Calculated properties

| Formula | Space group | System | Method | Remark | Defect formation energy [eV] |
|---|---|---|---|---|---|
| ordered Sn0.25Ge0.6875Si0.0625 | P3m1 | neutral Sn vacancy defect (site 4 of 4), 48-atom host supercell, chemical potentials taken from the elemental phases | PET-MAD-S 1.6 (machine-learned potential) | doubtful: a label or description may not fit the structure that was computed | -0.1 |
| SrPd4Si2 | P42/mnm | neutral Sr vacancy defect, 28-atom host supercell, chemical potentials taken from the elemental phases | HSE06 | doubtful: it includes the strain energy of another functional's geometry | 2.7 |